r2SCAN+U gives NaGdTiGeO6 (P-1) a formation enthalpy of -2.88 eV/atom.
DFT-PBE predicts that Cs5GdO4 (Cm) has a formation enthalpy of -1.62 eV/atom.
PBE+U gives FeLiF₆ (R3̄, no. 148) a formation enthalpy of -2.31 eV/atom.
DFT-r2SCAN predicts that La2MgO4 (P42/ncm) has a formation enthalpy of -3.45 eV/atom.